formula  system  theory  remark  result
Er/F co-substituted anatase TiO2 with 1 Er on the Ti sublattice and 1 F on the O sublattice per 8 f.u.  lowest arrangement found, stress-free, space group Cmm2  r²SCAN+rVV10  not checked against measurements  effective coordination number of Er 5.8; largest displacement of Er from its ideal site 0.02 Å; largest displacement of O from its ideal site 0.37 Å; largest displacement of F from its ideal site 0.63 Å
anatase cell of 12 TiO2 units in which erbium replaces 2 of the titanium atoms and 1 oxygen atom is missing  lowest-energy configuration found, zero stress, space group P1  r²SCAN+rVV10  not checked against measurements  effective coordination number of Er 5.8; largest displacement of Er from its ideal site 0.23 Å; largest displacement of O from its ideal site 0.64 Å
Hf0.5Zr0.5O2 in the tetragonal P42/nmc structure with Er replacing 6.25% of the cations, charge-balanced by vacancies on 1.56% of the O sites  coherent with the (001) plane of the polar phase at 0% biaxial strain, in its own most stable orientation, one SQS supercell (Hf15Zr15Er2O63)  r²SCAN+rVV10  the tetragonal cell is distorted, and is tetragonal only on average  effective coordination number of Er 7.4; mean bond length of Er 2.309 Å; effective coordination number of Hf 6.4; mean bond length of Hf 2.124 Å; effective coordination number of Zr 6.6; mean bond length of Zr 2.150 Å
polar orthorhombic (Pca21) ZrO2 with Er on 6.25% of the cation sites and compensating vacancies on 1.56% of the O sites  (111) film at 0% biaxial strain, one quasi-random Zr30Er2O63 cell  r²SCAN+rVV10  -  effective coordination number of Er 6.4; mean bond length of Er 2.251 Å; effective coordination number of Zr 6.6; mean bond length of Zr 2.144 Å; effective coordination number of O 3.4; mean bond length of O 2.148 Å
tetragonal (P42/nmc) HfO2 with Er on 18.8% of the cation sites and compensating vacancies on 4.69% of the O sites  stress-free, one quasi-random Hf26Er6O61 cell  r²SCAN+rVV10  the tetragonal cell is distorted, and is tetragonal only on average; nearer to cubic than to tetragonal  effective coordination number of Er 7.2; mean bond length of Er 2.305 Å; effective coordination number of Hf 6.7; mean bond length of Hf 2.136 Å; effective coordination number of O 3.5; mean bond length of O 2.158 Å